BaNiAs2 (space group Cmcm)
functional: r²SCAN
modulus of the nickel nuclear quadrupole coupling e²Qq/h: 6.51 MHz
highest Ni NQR frequency: 3.34 MHz

La4GaSi3 (space group Pmm2, #25)
functional: r²SCAN
Drude plasma energy ħΩ_p: 2.37 eV
Fermi velocity v_F (rms): 3.35 ×10⁵ m/s
product of resistivity and mean free path: 32.5 ×10⁻¹⁶ Ω m²
ω_p,min: 0.94 eV
maximum plasma frequency: 3.64 eV
ρλ product along the best axis: 14.5 ×10⁻¹⁶ Ω m²

Na4Ce3PaTe8 (space group R-3m, #166)
functional: r²SCAN+rVV10
mean Bader charge on sodium atoms: 0.86 e
mean Bader charge on cerium atoms: 1.68 e
mean Bader charge on protactinium atoms: 1.85 e
mean Bader charge on tellurium atoms: -1.29 e

Cs2NdNpO6 (space group Fm-3m)
functional: r²SCAN
remark: 4f levels left out
computed smallest direct gap: 1.35 eV
computed band gap with SOC: 0.87 eV
computed minimum direct band gap with spin-orbit coupling: 0.89 eV

Y2PdAu8 (space group Immm)
functional: r²SCAN
electronic density of states at the Fermi level N(E_F): 0.38 per eV per atom

ScCoAl3 (space group Pnma, #62)
functional: r²SCAN
G-modulus: 57.7 GPa
Young's modulus of elasticity: 147 GPa
transverse contraction ratio: 0.27
theoretical density: 3.81 g/cm3
bulk modulus (K): 107 GPa
universal elastic anisotropy index: 0.71

GaSiTe3 (space group C2/m, #12)
functional: r²SCAN+rVV10
m*_h,b: 0.25 m0
m_h* (⊥ bc plane): 6.8 m0
hole effective mass along the c axis: 15 m0

BaZnGeO4 (space group P6_3, #173)
functional: r²SCAN
ΔE_hull: 17 meV/atom
cohesive energy per atom: 4.94 eV/atom
theoretical density: 5.07 g/cm3

As2O2Cl6 (space group P21/c)
functional: r²SCAN+rVV10
bulk modulus B: 11 GPa

FeSnF4 (space group P2_1/c, #14)
functional: HSE
computed smallest direct gap: 3.05 eV
computed band gap with SOC: 2.90 eV

Hf5TaN6 (space group C2/m, #12)
functional: r²SCAN
bulk modulus B: 291 GPa

TaOI2 (space group C2/m, #12)
functional: HSE
computed band gap: 1.68 eV

TlTcF6 (space group R-3m, #166)
functional: r²SCAN
magnetic moment on the technetium atom: 1.12 μB
magnetic moment on the fluorine atom: 0.05 μB

Sr2CoNpO6 (space group P2_1/c, #14)
functional: r²SCAN+U
m*_h,b: 7.0 m0
m*_h (23° off [101]): 8.0 m0
m*_h (12° off [10−1]): 14 m0

La2HfVN5 (space group Cmc2_1, #36)
functional: HSE
computed band gap: 1.78 eV

PaUAs4 (space group P4mm, #99)
functional: r²SCAN
electron occupation of the 6d subshell per protactinium atom: 3.0
electron occupation of the 5f subshell per protactinium atom: 1.7
mean energy of the filled protactinium 5f states measured from the Fermi level: -1.44 eV
electron occupation of the 6d subshell per uranium atom: 2.7
electron occupation of the 5f subshell per uranium atom: 2.9
mean energy of the filled uranium 5f states measured from the Fermi level: -0.83 eV

Ag2Co2US6 (space group C2/m)
functional: HSE
computed band gap: 0.51 eV

Au6SnBi (space group Pmm2, #25)
functional: r²SCAN
free-carrier plasma energy without interband screening: 5.25 eV
lowest bare plasma energy over all polarisations: 4.72 eV
lowest bulk plasmon energy: 11.29 eV
localised surface plasmon Q factor (−ε_1/ε_2) for 633 nm light: 0.55
solar absorptance of an opaque sample: 30 %
fraction of daylight transmitted by a 10-nm-thick film: 19 %

ScBC (space group P63/mmc)
functional: r²SCAN
electronic density of states at the Fermi level N(E_F): 0.12 per eV per atom

CePuCl6 (space group P-6, #174)
functional: r²SCAN+U
V/N: 26.0 A^3/atom

La2PdPt3Si4 (space group P-4m2, #115)
functional: r²SCAN
resistivity–mean free path product along the worst axis: 41.9 ×10⁻¹⁶ Ω m²

ordered SrSe0.25S0.75 (space group C2/m, #12)
functional: r²SCAN+rVV10
hydrostatic pressure coefficient of the energy gap: -41.4 meV/GPa
computed volume deformation potential of the band gap a_V: 2.16 eV
computed V(∂E_g^dir/∂V): 1.65 eV
bulk modulus (K): 52.2 GPa

Sn2GeSe3 (space group Immm, #71)
functional: r²SCAN+rVV10
Im ε_inter at ħω = 3 eV: 21
Im ε_inter at ħω = 5 eV: 4.0

pyrite-type ZnS2
functional: r²SCAN
G-modulus: 40.9 GPa
Young's modulus of elasticity: 105 GPa
transverse contraction ratio: 0.28
theoretical density: 4.09 g/cm3
bulk modulus (K): 80.8 GPa
universal elastic anisotropy index: 0.55